Computed values

SevenNet-0 (machine-learned potential) gives V5CoPt4 (#123) a shear modulus (Hill average) of 64.07 GPa, a Young's modulus (Hill average) of 177.4 GPa, an elastic constant C11 of 303.7 GPa, an elastic constant C12 of 221.8 GPa, an elastic constant C13 of 226.4 GPa and an elastic constant C33 of 353.5 GPa.
LDA predicts that Cl at the Te position (Cl_Te) (next to 4 Pb and 2 Sn) in Pb2Sn2SeTe3 (#12) (16.7% Cl-doped) has a theoretical gap between filled and empty levels of 0.000 eV.
HISS predicts that a (11-20)-oriented surface of SrLaZn2Si2 (#164) (4.2 Å thick film) has a density of states within about 0.2 eV of the Fermi level of 0.899 states/eV per atom.
HSE06 predicts that Cu at the Zn position (Cu_Zn) in Hg3ZnS2Se2 (#35) (1 out of 4) has a theoretical widest gap near the Fermi level of 0.492 eV and a theoretical gap between filled and empty levels of 0.000 eV.
rVV10 predicts that a 2D sheet of CaTlTeI (#160) (1 ML) (remark: doubtful) has an ionization potential of 6.04 eV.
r²SCAN-L gives Mo4Cr9 (#166) (remark: doubtful: it includes the strain energy of another functional's geometry) an energy of formation of 0.16 eV per atom.
PBEsol predicts that a (11-20)-oriented surface of BaSrZnAl (#160) (6.7 Å thick film) has a work function of 2.92 eV.
r²SCAN+SOC predicts that Mo substituting for W (next to 1 C and 5 N) in NbW3CN3 (Cm) (1 in 9) (remark: doubtful: it includes the strain energy of another functional's geometry) has a substitution energy of -0.48 eV.
PBEsol gives Zn substituting for Fe in FeNiGa2 (P4/mmm) (1 in 8) (remark: doubtful: the cells may be in different spin or electronic states, so their differences needn't come from the stated change) a substitution energy of 0.62 eV.
r²SCAN gives the (100) surface of NaFeF3 (Pnma) (5.7 Å film) a net moment of 0.80 μB per atom.
HSE06 predicts that the (010) surface of CsRbTlSb (Imm2) (6.2 Å film) has an ionization potential of 1.57 eV.
PET-OMat-S (machine-learned potential) gives Ni4CuRhAl8 (#65) a transverse speed of sound in a polycrystal of 2.338 km/s and an elastic Debye temperature of 326.9 K.
r²SCAN gives a neutral P vacancy (next to 4 Al) in InAl5P6 (C222) (24-atom cell) a mean outward shift of the defect site's first shell of neighbours of -0.127 Å and a largest shift of a host atom of 0.395 Å.
PBEsol+DMFT predicts that O at the N position (O_N) (site 1 of 2) in Mn4ZnN3 (#194) (16.7% O-doped) has a largest lasting moment of a d shell in the paramagnet of 4.590 μB and a largest instantaneous moment of a d shell of 4.635 μB.
r²SCAN+SOC gives the (100) surface of Hf3Al2 (P42/mnm) (3.7 Å film) (remark: doubtful: it includes the strain energy of another functional's geometry) a surface energy of 2.18 J/m².
HSE06 gives a neutral Cl self-interstitial (Cl_i) in Sr3AsClBr2 (#123) (supercell of 28 atoms) a theoretical widest gap near the Fermi level of 2.606 eV and a theoretical gap between filled and empty levels of 0.000 eV.
revTPSS predicts that a 2D sheet of ScSb3Se4Te2 (remark: doubtful) has an ionization potential of 5.71 eV.
PBEsol gives a neutral Sc-on-Ir antisite defect (Sc_Ir) in Sc3Ir3Ge2Si (#157) (27-atom supercell, elemental reference states) a defect formation energy of 1.00 eV.
MS1 predicts that a (0001) film of Sc3Rh2 (about 11 Å thick, with Lu for the outermost Sc) has a work function of 2.43 eV.
r²SCAN+D3(BJ) gives a neutral Se-on-Te antisite defect (Se_Te) (site 2 of 3) in Ga8Te3Se5 (#6) (supercell of 32 atoms) a mean outward shift of the defect site's first shell of neighbours of -0.053 Å and a largest shift of a host atom of 0.079 Å.
PBEsol predicts that Ga at the Zn position (Ga_Zn) (site 2 of 3) in La2Zn4Al3Si (#21) (1 out of 12) has a density of states within about 0.4 eV of the Fermi level of 0.276 states/eV per atom.
r²SCAN+rVV10 gives neutral Li at an interstitial site (Li_i) in ZrSnPt2S8 (#156) (supercell of 36 atoms) (remark: doubtful) a net spin moment of the cell of 0.250 μB and a largest spin moment on one atom of 0.043 μB.
CAM-B3LYP predicts that MgIn2GeO6 (#146) has a theoretical widest gap near the Fermi level of 6.873 eV and a theoretical gap between filled and empty levels of 6.873 eV.
optB88-vdW gives Ta5Cu (C2/m) a density of states within about 0.2 eV of the Fermi level of 0.834 states/eV per atom.
HSE06 gives a (110)-oriented surface of Pt3PdNi4 (#99) (9.5 Å thick film) a theoretical band gap of 0.00 eV.
HSE06 predicts that the (010) surface of ScZrZn2 (Cmcm) (14.0 Å film) has a work function of 4.05 eV.
vdW-DF-cx gives a thin film exposing the (100) face of Pb2SnS3 (approximately 8 Å thick, {110} in cubic notation) an electron affinity of 3.41 eV.
HSEsol gives a neutral S-site vacancy (V_S) (site 6 of 8) in W2TiMoS8 (#156) (supercell of 48 atoms) a density of states within about 0.4 eV of the Fermi level of 0.098 states/eV per atom.
PBEsol gives a (100)-oriented surface of RbGdTe4 (#125) (13.5 Å thick film) a mean distance to the nearest neighbour of 3.004 Å, a distance between the film's outermost nuclei of 12.06 Å and a shortest distance between two atoms of 2.798 Å.
TM gives Os at the Fe position (Os_Fe) in FePd5Au2 (#139) (1 out of 4) a density of states within about 0.4 eV of the Fermi level of 1.022 states/eV per atom, a spin polarisation near the Fermi level of -6.91 %, a net spin moment of the cell of 2.312 μB and a largest spin moment on one atom of 3.365 μB.
r²SCAN gives Cd at the Au position (Cd_Au) (11-fold site) in Au4Ag7 (#187) (1 out of 16) a lattice constant a of 9.119 Å, a lattice constant c of 2.824 Å, a mean distance from the doped site to its 11 nearest neighbours of 2.864 Å and a change in volume per atom of 0.248 %.
PBEsol gives a (110)-oriented surface of Fe5GaAl4 (#123) (8.1 Å thick film) a surface energy of 2.11 J/m².